Computed values

* FeOCl (iron(III) oxychloride), isolated sheet: DFT-PBEsol (remark: doubtful: the cells may be in different spin or electronic states, so their differences needn't come from the stated change) mean nearest-neighbor separation 2.053 Å, thickness between the outermost atoms 5.139 Å, a-axis length 3.227 Å, unit-cell parameter b 3.753 Å, avg. NN distance at the Fe site (4 neighbors) 2.023 Å
* MoS2, sheet, +1.5% biaxial strain in its plane: DFT-PBEsol mean nearest-neighbor separation 2.402 Å, thickness between the outermost atoms 3.087 Å, shortest bond length from S to its first coordination sphere 2.402 Å, maximum first-shell S–neighbour separation r_max 2.402 Å
* Ga2O3 [R-3], -2.4% uniaxial strain along [0001]: PBE0@PBE computed lowest direct band-gap energy E_dir 5.283 eV [observed: unstrained Ga2O3 (β, C2/m): smallest direct gap = 4.9 eV (ARPES)]
* TiNi3GeSi3 [Pm], +4.5% biaxial strain in the (001) plane: DFT-PBE a-axis length 5.945 Å, unit-cell parameter b 3.183 Å, lattice constant c 5.900 Å, ρ 5.676 g/cc, mean nearest-neighbor separation 2.382 Å, shortest bond length from Ge to its first coordination sphere 2.368 Å